Calculated properties

With SG4, we obtain for Zn$_{5}$SSe$_{3}$Te [Imm2] a conduction-band effective mass of 0.10 m0.
Calculations on ordered CdSe$_{0.6}$Te$_{0.4}$ [R3m] (under uniaxial strain of +0.75% in the [0001] direction) with MACE-MPA-0 (machine-learned potential) yield a softest optical mode frequency at q = 0 (negative if unstable) of 21.95 cm⁻¹.
With PBEsol, we obtain for CuNb2S5O [P1] (+4.5% uniaxial strain along [010], other dimensions held) a softest optical mode frequency at q = 0 (negative if unstable) of 80.04 cm⁻¹.
Calculations on Pt$_{2}$ZrS$_{2}$Se$_{4}$ [P3m1] with M06-SX yield a theoretical minimum direct band gap of 1.232 eV.
Calculations on Ti4ZnInN2 [P-6m2] (-2% uniaxial strain along [1-100]) with PBEsol yield a softest optical mode frequency at q = 0 (negative if unstable) of 78.29 cm⁻¹.
With r2SCAN, we obtain for PbGeSi [C2/m] (remark: metallic, and in good metals electrons carry most of the heat; the lattice part leaves out scattering by electrons, so may be too high) a softest optical mode frequency at q = 0 (negative if unstable) of 37.18 cm⁻¹, a mean κ$_{lat}$ (T = 300 K) of 12.88 W/m·K and an average lattice thermal conductivity of the isotopically pure crystal at 300 K of 13.12 W/m·K.
With GLLB-SC, we obtain for Ca$_{2}$CN$_{2}$Cl$_{2}$ [C2/m] a theoretical minimum direct band gap of 7.998 eV.
With r2SCAN, we obtain for NbTa$_{3}$C$_{2}$N$_{2}$ [Pmm2] a resistivity ρ at 300 K of 71.1 uOhm cm.